DFT (PBE) gives Y4Pd4AlBi in P4/m a ΔH_f of -0.86 eV per atom. vdW-DF2 predicts that BaNiS2 in P4/nmm (+2% uniaxial strain along [110], other dimensions held) has a density of states N(E) averaged over approximately E_F ± 0.2 eV of 0.652 states/eV per atom, a strain energy per atom of 3.853 meV per atom and an axial stress under uniaxial loading (tensile positive) of 2.464 GPa. PBE+D3(BJ) predicts that cadmium tin phosphide in #160 has a density of states N(E) averaged over approximately E_F ± 0.2 eV of 0.125 states/eV per atom. MEAM (force field) gives TiNi4Al in #216 (ε_biax = -0.8% in the (001) plane) a strain energy per atom of 1.110 meV per atom and a half-trace of the in-plane stress tensor (compression negative) of -1.834 GPa.